Crystal; Space group; System; Method; Remark; Result
Hf3Co; I-42m; -; DFT (r2SCAN); -; "density 13.14 g cm⁻³; formation energy with respect to competing phases 102 meV/atom; atomization energy per atom 6.06 eV/atom; density of states at the Fermi level 1.08 per eV per atom"
tetragonal Ba4P2O; I4/mmm; -; r²SCAN+rVV10; -; "density 4.75 g cm⁻³; formation energy with respect to competing phases 12 meV/atom; atomization energy per atom 4.40 eV/atom"
hexagonal CsCrF4; P-62m; -; r²SCAN+U+rVV10; -; "largest atomic magnetic moment 2.34 μB; magnetisation μ0M 0.00 T; ferromagnetic stabilization energy relative to the lowest competing magnetic order -17 meV per magnetic atom"
UIr2Si2; I4/mmm; -; r²SCAN, from the elastic constants; -; "longitudinal elastic wave velocity of the polycrystalline aggregate 5.03 km s⁻¹; polycrystalline transverse sound velocity 2.96 km s⁻¹; Debye characteristic temperature from elastic data 382 K"
orthorhombic holmium oxide hydroxide; Pmn2_1; -; DFT (r2SCAN); 4f levels left out; theoretical energy band gap 5.4 eV
trigonal Cs3YV2O8; P-3m1; -; r²SCAN+rVV10; -; magnetic moment 0.0 Bohr magnetons per atom
EuRu4B4; P42/nmc; -; DFT-PBE; -; "largest atomic magnetic moment 6.43 μB; magnetisation μ0M 0.00 T; unsigned degree of spin polarisation at EF 0.0 %; ferromagnetic stabilization energy relative to the lowest competing magnetic order -1 meV per magnetic atom"
orthorhombic ThGeSi; Cmcm; -; DFT-PBE; -; heat of formation -0.6 eV/atom
hexagonal ZrPCl; P6_3mc; -; DFT-PBE; -; average volume per atom 28 Å³/atom
cubic La3SbSe3; P2_13; -; HSEsol; -; average volume per atom 27 Å³/atom
CdCN2; R3; -; r²SCAN+rVV10; the crystal is unstable; energy liberated on incorporation of O2 5.47 eV per molecule
hexagonal ZrOsGa; P-62m; -; DFT-PBE; -; average volume per atom 17 Å³/atom
rhombohedral Np12Ir7; R-3; -; DFT (r2SCAN); -; "density 15.28 g cm⁻³; formation energy with respect to competing phases 152 meV/atom; atomization energy per atom 5.80 eV/atom; density of states at the Fermi level 1.06 per eV per atom"
Li9BN4; C2/m; -; DFT (r2SCAN); -; average volume per atom 10 Å³/atom
monoclinic NiTi2S4; C2/m; double counting: fixed, kelvin: 600; PBEsol+DMFT at 600 K with a fixed double counting, paramagnetic; -; "gap in the paramagnetic DMFT spectral function 0.0 eV; m*/m_band (DMFT) 1.7; γ_DMFT per f.u. 7.4 mJ/(mol K²); largest persistent on-site moment along one axis in the paramagnetic DMFT solution 0.3 μB; largest DMFT instantaneous on-site magnetic moment (z component) 1.51 μB"
cubic LiIn3I6; Fm-3m; -; hybrid DFT (HSE06); -; theoretical energy band gap 1.3 eV